{"formula": "Si2GeSn", "sg": "R3m", "case": "(11-20) surface, 4.1 Å film, hydrogen-capped", "xc": "DFT-PBE", "surface energy relative to the bulk and H2 molecules [J/m²]": 0.154}
{"formula": "C5 Mo1 Zr4", "sg": "R-3m", "case": "W_{Zr} (site 1 of 2), 1 in every 12 substituted", "xc": "DFT-PBE", "lattice constant a [Å]": 3.268, "lattice constant c [Å]": 39.90, "mean distance from the doped site to its 6 nearest neighbours [Å]": 2.240, "change in volume per atom [%]": -1.141}
{"formula": "ordered Sc0.25In0.25Al0.25Ga0.25N", "sg": "P2/m", "xc": "DFT-r2SCAN", "remark": "doubtful: it includes the strain energy of another functional's geometry", "energy of mixing from ScInAl2N4 and ScInGa2N4 in the P2/m structure [meV/atom]": 11.47}
{"formula": "ordered W0.5Mo0.5Ge0.5Si1.5(010) surface", "sg": "Amm2", "case": "thickness t = 6.8 Å", "xc": "DFT-PBE", "calculated band gap [eV]": 0.00}
{"formula": "thallium arsenic selenide", "sg": "R3m", "xc": "GW (G0W0@PBE)", "calculated band gap [eV]": 1.38, "measured": "band gap = 1.3 eV"}
{"formula": "coesite (silicon(IV) oxide)", "case": "B_{Si} (site 2 of 2), 1 in every 8 substituted", "xc": "DFT-PBEsol", "substitution energy [eV]": 4.17}
{"formula": "Ag1 Cl2 Cu1(11-20) surface", "sg": "P3m1", "case": "thickness t = 7.9 Å", "xc": "DFT-PBE", "surface energy [J/m²]": 0.00}
{"formula": "ordered Ta0.5Nb0.5P", "sg": "Pc", "xc": "DFT-PBEsol", "shortest distance between two atoms [Å]": 2.510}
{"formula": "Mo1 N2 Nb1(11-20) surface", "sg": "P-6m2", "case": "thickness t = 7.3 Å", "xc": "DFT-PBEsol", "surface energy [J/m²]": 2.02}
{"formula": "triniobium octachloride", "sg": "P-3m1", "case": "freestanding sheet, 3-layer", "xc": "PBE+D3(BJ)", "cleavage energy [J/m²]": 0.30}
{"formula": "ordered In0.5Al0.5B2N3", "sg": "Cm", "xc": "DFT-PBE", "remark": "doubtful: it includes the strain energy of another functional's geometry", "energy of mixing from InAl5N6 and InB5N6 in the Cm structure [meV/atom]": 168.4}
{"formula": "ordered PbS0.5Se0.25Te0.25(100) surface", "sg": "C2/m", "case": "thickness t = 7.0 Å", "xc": "PW91", "electron affinity [eV]": 4.67}
{"formula": "MgCu4Sn", "sg": "F-43m", "case": "Ga substituting for Sn, 1 in 4", "xc": "DFT-PBE", "lattice constant a [Å]": 7.063, "mean distance from the doped site to its 16 nearest neighbours [Å]": 2.925, "change in volume per atom [%]": -1.329}
{"formula": "Al1 Sc1", "sg": "R-3m", "case": "biaxially strained by +4.5% in the (111) plane", "xc": "DFT-r2SCAN", "density of states within about 0.4 eV of the Fermi level [states/eV per atom]": 0.521}
{"formula": "ordered Mg0.5Zn0.5O", "sg": "P3m1", "case": "V_{Zn}^0, 36 atoms/cell", "xc": "DFT-PBEsol", "calculated widest gap near the Fermi level [eV]": 1.935, "calculated gap between filled and empty levels [eV]": 0.000, "measured": "Mg0.5Zn0.5O (alloy): band gap = 4.5 eV (film)"}
{"formula": "ordered K0.5Na0.5SbO3", "sg": "R3", "xc": "RPBE", "volume [Å³ per atom]": 16.5}